First-principles data

[OFR2] orthorhombic La3In5 (No. 63), Sn dopant on an In site (Sn(In)) (site 3 of 3), site fraction 1/20 (remark: doubtful: it includes the strain energy of another functional's geometry): ΔE_sub = -0.5 eV
[DFT-PBEsol] monoclinic Sc6AsS5 (No. 12), (010)-oriented surface, 11.0-Å-thick slab: N(E) within ~0.2 eV of EF = 0.480 states/eV per atom
[TM] tetragonal Ca2TiPt3Si4 (No. 115), neutral vacant Si site (Va(Si)) (site 2 of 3), 40-atom cell, chemical potentials of the pure elements (remark: doubtful: it includes the strain energy of another functional's geometry): defect formation enthalpy ΔHf = 1.8 eV
[DFT (r2SCAN)] tetragonal Mn2CoAl3 (No. 123), neutral vacant Co site (Va(Co)), 24-atom cell, chemical potentials of the pure elements: defect formation enthalpy ΔHf = 1.2 eV
[OFR2] Al2B3P4As (R3m): hole effective mass (harmonic mean over directions) = 0.405 m₀
[r2SCAN+SOC] Cu2HgSnS2Te2 (Fmm2), Ga substituting for Hg, 1 in 4: N(E) within ~0.4 eV of EF = 0.161 states/eV per atom
[MS-B86bl] orthorhombic VSe5 (No. 63), 2D slab, 1-layer (remark: doubtful: the k-mesh, or the interpolation on it, may be too coarse): N(E) within ~0.2 eV of EF = 0.108 states/eV per atom
[rMS-RPBEl] tetragonal TiNbAu (No. 129), (100)-oriented surface, 8.3-Å-thick slab: work function Φ = 3.6 eV